Simulation summary

Crystal	Case	Functional	Remark	Result
near-interface W_Ga plus H in an a-SiO₂/a-InGaZnO₄ stack	0.3 Å into the amorphous InGaZnO4 from interface 1	HSE06	one site in one model; the glass itself may hold the carrier; the passivant doesn't stay bonded at the defect; its depth differs with its charge; not checked against measurements	trap energy ET − EV for the +3/+2 transition, with respect to the a-InGaZnO₄ valence band 2.34 eV
C on O's site near the interface of amorphous Al2O3 on amorphous InGaZnO4	6.3 Å into the amorphous InGaZnO4 from interface 2	HISS	one site in one model; one charge is only metastable; the glass itself may hold the carrier; includes a wider rearrangement of the stack; a lower state of another sort isn't counted; an unsure charge correction; the same calculation in HSE06 missed its lab check	trap energy ET − EV for the +6/+4 transition, with respect to the a-InGaZnO₄ valence band 4.29 eV
C on O's site with added H near the interface of amorphous HfO2 on amorphous InGaZnO4	3.1 Å into the amorphous InGaZnO4 from interface 1	HSE06	one site in one model; one charge is only metastable; the glass itself may hold the carrier; its depth differs with its charge; this method missed its lab check	trap energy ET − EV for the +1/0 transition, with respect to the a-InGaZnO₄ valence band 3.59 eV